Simulation summary

r2SCAN gives a TiFe₃Co₈Ge₄(1 1 0) slab (Pm3̄m) an adsorption energy of whole NH3 in r2SCAN of -1.20 eV.
r2SCAN gives the (112) surface of SrAu2Al2 (P4/nmm) an adsorption energy of whole NH3 in r2SCAN of -0.82 eV.
r2SCAN gives a NaY₁₄Ga₃S₁₂(0 1 0) slab (Cm) an adsorption energy of whole NH3 in r2SCAN of -0.97 eV.
r2SCAN gives a CaZr₃C₂N₂(011̄8) slab (R3̄m) an adsorption energy of whole NH3 in r2SCAN of -0.71 eV.